Simulation summary

Crystal	System	Method	Remark	Result
V_O defect in amorphous In-Ga-Zn oxide, In/Ga/Zn = 1/3/2	number of atoms: 168, sample index: 7, Fermi level: CBM, reference: ½O₂	r²SCAN	a learned potential made the glass; not checked against measurements	minimum formation energy among the sites for charge +2 2.99 eV; minimum formation energy among the sites for charge 0 2.48 eV
hydrogen interstitial in low-density a-InGaZnO₄ with a density of 5.53 g cm⁻³	number of atoms: 168, sample index: 5, Fermi level: CBM, reference: ½H₂	DD-PBE0	a learned potential made the glass; not checked against measurements	minimum formation energy among the sites for charge +1 -0.85 eV; ΔEf(q = -1) at the lowest-energy site, with q = -1 limited to the hydride -0.40 eV